According to r²SCAN, the GdB6/Ga2AsSb(001) interface has an interfacial energy γ of 0.67 J/m2.
According to r²SCAN, the YGa6/GaSb(100) interface has an interfacial energy γ of -0.07 J/m2.
At the r²SCAN level, the ErH2/CdTe(001) interface shows an interfacial energy γ of -0.12 J/m2.
At the r²SCAN level, the YPd3/3C-SiC(100) interface shows an interfacial energy γ of 0.98 J/m2.